Calculations on delta-Al3Ni2 (P-3m1) with r²SCAN yield a mean density of states in a window of roughly ±0.2 eV centred on E_F of 0.244 states/eV per atom. With GGA-PBE, we obtain for TiMo₄ (R3̄m) (at 6 GPa) a mean density of states in a window of roughly ±0.2 eV centred on E_F of 0.883 states/eV per atom. Calculations on ThIrPb (P6̄2m) with r²SCAN yield a mean density of states in a window of roughly ±0.2 eV centred on E_F of 0.232 states/eV per atom. Calculations on BaHfGe₂Cl (Cc) (uniaxially strained by -2.4% along [100]) with GGA-PBEsol yield a mean density of states in a window of roughly ±0.2 eV centred on E_F of 0.472 states/eV per atom, a ΔE vs. the undeformed cell of 2.954 meV per atom and a σ_uniaxial (tensile > 0) of -1.234 GPa. With GGA-PBE, we obtain for TiN a mean density of states in a window of roughly ±0.2 eV centred on E_F of 0.424 states/eV per atom and an avg. Fermi velocity v_F of 7.041 10⁵ m/s. With RPBE, we obtain for BeCo₂Ge (Fm3̄m) a mean density of states in a window of roughly ±0.2 eV centred on E_F of 0.533 states/eV per atom and an avg. Fermi velocity v_F of 2.710 10⁵ m/s. Calculations on AuBi₄ (Ccce) with GGA-PBEsol yield a mean density of states in a window of roughly ±0.2 eV centred on E_F of 0.390 states/eV per atom. Calculations on W₅Mo₂ (Fmmm) (uniaxially strained by +1.2% along [010]) with r²SCAN yield a mean density of states in a window of roughly ±0.2 eV centred on E_F of 0.466 states/eV per atom, a ΔE vs. the undeformed cell of 2.591 meV per atom and a σ_uniaxial (tensile > 0) of 4.487 GPa. With GGA-PBEsol, we obtain for CuBiS2 (P3m1) (at 4 GPa) a mean density of states in a window of roughly ±0.2 eV centred on E_F of 0.566 states/eV per atom and an avg. Fermi velocity v_F of 4.225 10⁵ m/s. Calculations on alpha-NiS (P63/mmc) (-2.4% biaxial strain in the (0001) plane) with GGA-PBEsol yield a mean density of states in a window of roughly ±0.2 eV centred on E_F of 0.592 states/eV per atom, an avg. Fermi velocity v_F of 3.557 10⁵ m/s, a ΔE vs. the undeformed cell of 11.65 meV per atom and an avg. in-plane stress (+ = tension) of -5.950 GPa. With r²SCAN, we obtain for PdAuAl4 (R-3m) a mean density of states in a window of roughly ±0.2 eV centred on E_F of 0.330 states/eV per atom. With LDA, we obtain for La₂NiAlO₆ (P4/mmm) a mean density of states in a window of roughly ±0.2 eV centred on E_F of 0.102 states/eV per atom and an electron spin polarization in an energy window around E_F of 0.99 %. Calculations on ScZrH₄ (R3̄m) with GGA-PBE yield a mean density of states in a window of roughly ±0.2 eV centred on E_F of 0.257 states/eV per atom. With r²SCAN, we obtain for Mn₂CoNi (P2/m) a mean density of states in a window of roughly ±0.2 eV centred on E_F of 1.520 states/eV per atom and an avg. Fermi velocity v_F of 2.654 10⁵ m/s. With LDA, we obtain for InPbS (R3̄m) (at 2 GPa) a mean density of states in a window of roughly ±0.2 eV centred on E_F of 0.499 states/eV per atom. Calculations on PbCdTe₂ (R3̄m) with GGA-PBEsol yield a mean density of states in a window of roughly ±0.2 eV centred on E_F of 0.114 states/eV per atom.